With DFT-r2SCAN, we obtain for Li_i in ordered Ga0.125Al0.875N in Cm (an ordered alloy) a net atomic charge of Li from Bader analysis, defect charge state +1 of 0.84 e.
Calculations on Li_Mg in ordered Mg0.75Cd0.25Te in P-43m (an ordered alloy) with r2SCAN+rVV10 yield a net atomic charge of Li from Bader analysis, defect charge state +1 of 0.87 e and a net atomic charge of Li from Bader analysis, defect charge state -1 of 0.87 e.